The V_Ge–S_Ge complex in Ge (at the measured lattice, charge 0, atom: S with 3 Ge at 2.42 Å, part of the defect) was studied in r2SCAN ΔSCF (remark: such values missed their lab check, which had only other elements; the ground state's spin is unsure; one k-point can split like atoms by about 0.3 eV), where its S 2p core-level binding energy shift relative to substitutional S on the Ge site in charge state 0 equals 0.33 eV, its initial-state term of ΔEB(S 2p) (reference: S on the Ge site, defect charge 0) equals 0.26 eV and its final-state relaxation contribution to the S 2p BE shift (reference: S on the Ge sublattice at charge 0) equals 0.07 eV.
An S atom (bonded to 3 Mo at 2.39 Å; 3.1 Å from the defect's centre; 1.5 Å into the monolayer MoS2 from the interface) at an O dangling bond (backed by two Al) (charge -1; 1.1 Å into the amorphous Al2O3 from the interface) in a stack of amorphous Al2O3 on monolayer MoS2 was studied in HSE06 ΔSCF on HSE06+D3(BJ) geometries (remark: atoms' shifts narrowly missed their lab check; one small model of the interface; includes a wider rearrangement of the stack), where its S 2p core-level binding-energy shift relative to the mean line inside the defect-free monolayer MoS2 equals -0.29 eV.